## methyl-terminated amorphous SiO2 with residual OH (2.8 Si-CH3 and 1.4 OH per nm²), a model of SiOCH, tricarbonyl(1,3-cyclohexadiene)ruthenium adsorbed on a full inhibitor layer of butylphosphonic acid (bound by BuPO3H2 + OH* → PC4H10O3* + H2O; 0.7 per nm²), 1.45 nm² of surface per supercell
optB88-vdW//r2SCAN+rVV10 results
remark: not checked against measurements; one patch of a glass that a learned potential made; the slab may have a lower form
molecular adsorption energy (negative if bound): -0.89 eV